Calculated properties

With r²SCAN, we obtain for MgNbIrCu (F-43m) a shear modulus of 46.3 GPa, a Young's modulus of 128 GPa, a Poisson ratio of 0.38, a density of 10.2 g/cm³, a hydrostatic bulk modulus of 176 GPa and a universal anisotropy index of 2.5.

Calculations on CmBr2 (P6_3/mmc) with r²SCAN+rVV10 yield a mean Bader basin volume (Cm) of 23.7 Å³ and a mean Bader basin volume (Br) of 33.7 Å³.

Calculations on the 121Sb Mössbauer effect in Pd3CuSb (P2_1/m) with r²SCAN yield an isomer shift against InSb (Sb) of 1.39 mm/s, a quadrupole coupling (Sb) of -4.90 mm/s, a field gradient Vzz (Sb) of 11.2 ×10²¹ V/m² and a field gradient's asymmetry (Sb) of 0.13.

With r²SCAN, we obtain for Zr2Ni3PtSi4 (P-4m2) a states at Fermi level with spin-orbit coupling of 0.40 per eV per atom and a cohesive energy with spin-orbit coupling of 5.73 eV/atom.

With HSE06, we obtain for C8H14N4NiO8 (C2/c) a calculated least direct gap of 4.73 eV.

Calculations on AlPoI (P2_1/c) with r²SCAN+rVV10 yield a mean Bader charge (Al) of 1.88 e, a mean Bader charge (Po) of -1.14 e and a mean Bader charge (I) of -0.74 e.

With r²SCAN, we obtain for Mo2Ga3Al4 (C2/m) an energy of formation of -0.20 eV/atom.

With r²SCAN+rVV10, we obtain for Cs3KCl4 (Cmmm) an electron mass (along c) of 0.43 m_e, an electron mass (along b) of 0.44 m_e and an electron mass (along a) of 0.44 m_e.

With r²SCAN+rVV10 shifted to the HSE06 gap, we obtain for Cs2AuPS4 (Pbcm) a refractive index at long wavelengths of 2.07, an electronic permittivity of 4.29, a refractive index at 589 nm of 2.15, a birefringence at long wavelengths of 0.207, a birefringence at 589 nm of 0.238 and a Abbe number of 17.

Calculations on Pa2GeSbH2 (P-3m1) with r²SCAN yield a nearest neighbours (Pa–H) of 2.29 Å, a nearest neighbours (Pa–Ge) of 2.93 Å and a nearest neighbours (Sb–H) of 3.10 Å.

With r²SCAN, we obtain for Pd8Sn2Sb (C2/m) a permittivity at 633 nm (ε1) of -4.0 and a permittivity at 633 nm (ε2) of 14.

Calculations on HfTi2Ni3PdAs4 (Pm) with r²SCAN yield a mean Bader charge (Hf) of 1.67 e, a mean Bader charge (Ti) of 1.45 e, a mean Bader charge (Ni) of -0.17 e, a mean Bader charge (Pd) of -0.60 e and a mean Bader charge (As) of -0.87 e.